Simulation summary

Formula  Case  Functional  Remark  FS energy referenced to the separated reactants, neutral site and gas-phase H$_{2}$ [eV]
O-vacancy defect near the HfO$_{2}$(100) (orthorhombic)/SiO$_{2}$ (amorphous) interface  3.0 Å into the orthorhombic HfO2 from interface 1, total charge 0, reaction: among the atoms of the O vacancy + H2, a step that breaks Hf-H and forms Hf-H and Hf-H  HISS  one path at one site in one model; not checked against measurements  -1.14